Simulation summary

Q: What does TM give for a neutral Sc interstitial in Sc2AuGa3 (space group P3m1) (36-atom cell, from the pure elements) (remark: doubtful: it includes the strain energy of another functional's geometry)?
A: The defect formation energy is 1.59 eV.

Task: estimate the HSE06 result for the $\mathrm{Vac_{Ru}}^{0}$ defect (14-fold site) in Al$_4$CuRu$_3$ (space group Pmmm) (32-atom supercell, referenced to the pure elements) (remark: doubtful: it includes the strain energy of another functional's geometry).
Answer: defect formation energy 2.52 eV

Q: What does PBEsol give for the (001) facet of CuPt$_2$ (space group Pnma) (8.1 Å thin film)?
A: The density of states within about 0.2 eV of the Fermi level is 1.056 states/eV per atom.

Task: estimate the r2SCAN result for CuAlSSe (space group Ama2).
Answer: volume 20.0 Å³ per atom

Q: What does r2SCAN give for Ge$_4$HfMn$_3$Zr (space group Fmm2) (remark: doubtful: it includes the strain energy of another functional's geometry)?
A: The energy of mixing from Hf2Mn3Ge4 and Zr2Mn3Ge4 in the Fmmm structure is 0.338 meV/atom.

Task: estimate the PBEsol result for the (110) facet of ordered Hf$_{0.5}$Zr$_{2.5}$Ru$_2$ (space group P4/mmm) (6.9 Å thin film).
Answer: work function 4.22 eV

Q: What does PBEsol give for the (010) facet of FHfS$_2$Tl (space group P2$_1$/m) (12.7 Å thin film)?
A: The surface energy is 0.52 J/m².

Task: estimate the PBEsol result for CoFe$_4$Mn (space group P3m1).
Answer: lattice constant a 2.433 Å, lattice constant c 11.58 Å, density 9.428 g/cm³, mean distance to the nearest neighbour 2.371 Å and shortest distance between two atoms 2.355 Å

Q: What does PET-OMat-S (machine-learned potential) give for SrCa5Pt3Li3 (space group Cm)?
A: The energy of formation is -0.52 eV per atom.

Q: What does r²SCAN+D3(BJ)-ATM give for a 2D slab of S$_8$Sn$_2$TaTi (space group P2/m) (1L)?
A: The energy of formation is -0.90 eV per atom.

Task: estimate the r2SCAN result for Al$_3$MoTi$_2$ (space group Pm).
Answer: volume 15.6 Å³ per atom

Task: estimate the PBEsol+DMFT result for Ag$_2$Cu$_4$NiZn (space group P4/mmm).
Answer: largest lasting moment of a d shell in the paramagnet 0.199 μB, largest instantaneous moment of a d shell 0.975 μB and mass enhancement of the quasiparticles 1.425

Task: estimate the TM result for the $\mathrm{Ga_{Ni}}$ defect in GeNiPd (space group P4/nmm) (25% Ga doping).
Answer: density of states within about 0.4 eV of the Fermi level 0.541 states/eV per atom

Q: What does PBEsol give for the (110) surface of K2NiO2 (space group I4/mmm) (5.5 Å film)?
A: The surface energy is 0.21 J/m².

Q: What does vdW-DF2 give for the (10$\bar{1}$0) facet of GaInNi$_4$Zr$_2$ (space group P$\bar{3}$m1) (10.8 Å thin film)?
A: The work function is 4.16 eV.

Q: What does HSE06 give for Ag$_4$Ba$_4$CoO$_4$Se$_4$Zn (space group Cmmm) (remark: doubtful: it includes the strain energy of another functional's geometry)?
A: The energy of mixing from Ba2Ag2CoO2Se2 and Ba2Ag2ZnO2Se2 in the I4/mmm structure is -9.197 meV/atom.